Simulation summary

## Pd<sub>4</sub>Ag<sub>2</sub>ZnHg in P4/mmm, No. 123
r2SCAN results
formation energy per atom: -0.24 eV atom⁻¹

## LaCmBr<sub>3</sub>Cl<sub>3</sub> in P-6, No. 174, uniaxial strain ∥ [11-20]: -3%
MVS results
highest spin magnetic moment among all atomic sites: 6.572 μB